First-principles data

the static χ⁽²⁾, static, by perturbation theory predicts that TlF (P4/nmm) has a largest static nonlinear optical coefficient d for parallel polarisations of 0.00 pm/V and a powder-averaged static SHG coefficient of 0.00 pm/V.
the static χ⁽²⁾, static, by perturbation theory gives KHCl$_{2}$ (I4/mcm) a largest static nonlinear optical coefficient d for parallel polarisations of 0.00 pm/V and a powder-averaged static SHG coefficient of 0.00 pm/V.
the static χ⁽²⁾, static, by perturbation theory gives Ag$_{2}$Ti$_{2}$P$_{2}$S$_{11}$ (Pnma) a largest static nonlinear optical coefficient d for parallel polarisations of 0.00 pm/V and a powder-averaged static SHG coefficient of 0.00 pm/V.